First-principles data

## Li₂Hg(0001) in P6₂22
r2SCAN results
surface energy: 0.59 J/m2

## Se3S in P3121, temperature: 600, bands: hse06, carriers: holes, doping: 19
r2SCAN's bands fitted to HSE06's (with spin-orbit coupling) results
band gap of the bands used, in HSE06 with spin-orbit coupling: 1.89 eV

## Na₂NiC₆ in P4/mmm
HSE06 results
volume: 14.3 Å³/atom

## Mg₃PdP₂ in P4̄m2
r2SCAN results
density: 3.70 g/cm³
energy above competing phases: 129 meV/atom
cohesive energy: 3.32 eV/atom

## MgAl₂S₄ in Cmcm
r2SCAN results
density: 2.14 g/cm³
energy above competing phases: 38 meV/atom
cohesive energy: 4.32 eV/atom

## LiAuGa2Te4 in P-4m2
r2SCAN+rVV10 results
density: 6.02 g/cm³
energy above competing phases: 48 meV/atom
cohesive energy: 3.13 eV/atom

## Sb₂Te₃(203) in Pnma
r2SCAN+rVV10 results
remark: perhaps lowered by a distortion
surface energy: 0.25 J/m2

## Sr3Ag8TiNb3O13 in P-1
r2SCAN+rVV10 results
bulk modulus: 128 GPa

## Mg₂CdAs₂ in I4₁/acd
HSE06 results
computed least direct gap: 1.36 eV

## Cu₂ZnTiS₄ in I4̄, temperature: 600, bands: hse06, doping: 21
Boltzmann transport at a constant relaxation time (r2SCAN's bands fitted to HSE06's, with spin-orbit coupling) results
Seebeck coefficient with 10²¹ holes per cm³ at 600 K from the bands alone: 187 μV/K
conductivity mass with 10²¹ holes per cm³ at 600 K: 2.65 mₑ
complexity factor with 10²¹ holes per cm³ at 600 K: 2.1
peak power factor with holes at 600 K for 10 fs: 37.2 μW/(cm K²)
peak power factor with holes at 600 K for 10 fs along the best axis: 43.7 μW/(cm K²)
ratio of the best axis's peak power factor with holes at 600 K to the worst axis's at that doping: 1.8

## Tl₂MoS₄ in Pnma
r2SCAN+rVV10 results
bulk modulus: 22 GPa

## CdInPS in R3m, temperature: 300, grain: 20
r2SCAN+rVV10 results
lattice thermal conductivity along c at 300 K by the Boltzmann equation in r2SCAN: 16.32 W/(m K)